| crystal | space group | functional | result |
|---|---|---|---|
| BaSr2AlO4F | I4/mcm | r2SCAN | mean Bader charge (Ba) 1.58 e; mean Bader charge (Sr) 1.60 e; mean Bader charge (Al) 2.52 e; mean Bader charge (O) -1.61 e; mean Bader charge (F) -0.86 e |
| MgAu6In | Amm2 | r2SCAN | mean Bader charge (Mg) 1.65 e; mean Bader charge (Au) -0.44 e; mean Bader charge (In) 0.98 e |